Calculated properties

A Ga atom (bonded to 5 O at 1.87 to 2.14 Å) in a-In-Ga-O (cation ratio In:Ga = 1:2) (defect-free, quenched sample 7) was studied in HSE06 on r2SCAN geometries (remark: such values missed their lab check; a learned potential made the glass), where its NQCC C_Q for Ga-71 equals 17.5 MHz.
Within LAK on r2SCAN geometries, a Ga atom (bonded to 4 O; 2.98 Å from the defect) at an O vacancy with two H 4.0 and 5.8 Å away (charge +2; as one H on metal and a hydroxyl; the missing O was bonded to 3 Ga; the metals nearest to the vacant site are Ga at 2.1 Å, Ga at 2.2 Å, Ga at 2.6 Å, Ga at 2.8 Å and Ga at 3.0 Å) in a-In-Ga-O (cation ratio In:Ga = 1:5) (remark: such values missed their lab check; a learned potential made the glass; includes a lasting rearrangement of the glass; the sign means little, as η is near 1) is found to have a NQCC C_Q for Ga-71 of -18.8 MHz.
Within LAK on r2SCAN geometries, a Ga atom (bonded to 4 O; 2.25 Å from the defect) at interstitial H (charge -1; as a hydroxyl; nearest metals Ga at 2.3 Å, Ga at 2.5 Å, Ga at 2.7 Å, Ga at 2.8 Å and Ga at 3.0 Å) in amorphous-phase Ga₂O₃ (remark: such values missed their lab check; a learned potential made the glass; metals trap two of the electrons; includes a lasting rearrangement of the glass) is found to have a NQCC C_Q for Ga-71 of -24.5 MHz.
A Ga atom (bonded to 5 O at 1.83 to 2.14 Å) in a-Ga-Zn-O (cation ratio Ga:Zn = 5:1) (defect-free, quenched sample 7) was studied in HSE06 on r2SCAN geometries (remark: such values missed their lab check; a learned potential made the glass), where its NQCC C_Q for Ga-71 equals -18.2 MHz.
Within HSE06 on r2SCAN geometries, a Ga atom (with a share of the trapped electrons; neighbours O at 1.85, 2.00 and 2.00 Å; nearest metal Ga at 2.47 Å; 1.76 Å from the defect) at an O vacancy with one H 3.5 Å away (charge -1; as H on metal; the missing O was bonded to 2 Ga and 1 Zn; the metals nearest to the vacant site are Ga at 1.3 Å, Ga at 1.8 Å, Zn at 2.1 Å, Ga at 3.2 Å and Ga at 3.5 Å) in a-Ga-Zn-O (cation ratio Ga:Zn = 2:1) (remark: such values missed their lab check; a learned potential made the glass; metals trap two of the electrons; the sign means little, as η is near 1) is found to have a NQCC C_Q for Ga-71 of -26.6 MHz and an asymmetry η_Q of the quadrupole coupling tensor of 0.94.
A Ga atom (bonded to 4 O at 1.80 to 1.95 Å) in amorphous Ga-Zn oxide (Ga:Zn = 1:1) (defect-free, quenched sample 8) was studied in HSE06 on r2SCAN geometries (remark: such values missed their lab check; a learned potential made the glass), where its NQCC C_Q for Ga-71 equals -21.8 MHz.
Within HSE06 on r2SCAN geometries, a Ga atom (with a share of the trapped electrons; neighbours O at 1.89, 1.94 and 2.01 Å; nearest metal Ga at 2.56 Å; 1.5 Å from the defect) at an O vacancy holding one H (charge -1; as H on metal; the missing O was bonded to 3 Ga and 1 Zn; nearest metals Ga at 1.5 Å, Ga at 1.8 Å, Zn at 2.2 Å, Ga at 2.4 Å and Zn at 3.4 Å) in amorphous mixed oxide of indium, gallium and zinc in the atomic proportions 1:4:1 (remark: such values missed their lab check; a learned potential made the glass; it may ionize in a larger cell; metals trap two of the electrons, and in HSE06 such forms are almost never as stable as charge +1) is found to have a NQCC C_Q for Ga-71 of 27.9 MHz and an asymmetry η_Q of the quadrupole coupling tensor of 0.59.